With DFT-HSE06, we obtain for In at a substitutional site paired with N at a substitutional site (In<sub>Ge</sub>–N<sub>Ge</sub>) in diamond-cubic Ge [Fd-3m, No. 227] (overall spin moment 0 μB when the defect charge is 0, 1 μB when it is -1) (remark: depends on the cell's size; such values missed their lab check) a luminescence band width at 0 K for capture of an electron by the defect with charge 0 of 0.05 eV and a full width at half maximum of the emission band at 0 K for hole capture at charge -1 of 0.06 eV.

With r²SCAN on HSE06 geometries, we obtain for F on C's site next to Sc on Si's site in 4H-SiC [P63mc] (4H polytype, charge -1, spin 1/2, on the hexagonal site of Si and the quasi-cubic site of C, about Cs symmetry) a sum of C atomic spin populations of 0.21 electrons, a sum of F atomic spin populations of 0.05 electrons, a sum of Sc atomic spin populations of 0.21 electrons and a sum of Si atomic spin populations of 0.53 electrons.

With DFT-HSE06, we obtain for Al on Si's site next to a vacancy of O in HfSiO4 [I41/amd] (in its lowest form at each charge) (remark: the supercell may bias an open shell's anisotropy; not checked against measurements) a ΔE^f (q = 0, hydrostatic, ΔV/V<sub>0</sub> = -1.5%) of 28 meV, a ΔE^f (q = 0, hydrostatic, ΔV/V<sub>0</sub> = +1.5%) of -40 meV, a strain-induced shift in formation energy under -2% in-plane biaxial strain on (001), charge state q = 0 of -45 meV, a strain-induced shift in formation energy under +2% in-plane biaxial strain on (001), charge state q = 0 of -12 meV, a ΔE<sub>form</sub> (-1% strain, uniaxial stress ∥ [100], q = 0, most stable orientation) of -11 meV and a ΔE<sub>form</sub> (+1% strain, uniaxial stress ∥ [100], q = 0, most stable orientation) of -10 meV.

With DFT-r2SCAN, we obtain for a Ge dangling bond (backed by two Si and one Ge) near the interface of SiO2 on relaxed Si0.5Ge0.5(001) (0.9 Å into the Si0.5Ge0.5 from interface 1, total charge 0, reaction: Ge• + HCl → Ge-Cl + H) (remark: one path at one site in one model; an end point may not be fully relaxed; not checked against measurements) a ΔE(∞), reactants and products each at infinite separation of 1.09 eV.